First-principles data

orthorhombic GaCd2Ag3Ba3Ge6 in #22 by DFT (r2SCAN) → formation energy per atom -0.4 eV per atom
tetragonal Al5N2P2Sb in #119 by PET-OMat-S (machine-learned potential) → elastic modulus C44 65.15 GPa, νH 0.291, longitudinal acoustic velocity (polycrystalline average) 6.907 km s⁻¹, S-wave velocity of the polycrystalline material 3.751 km s⁻¹, θD from elastic constants 481.9 K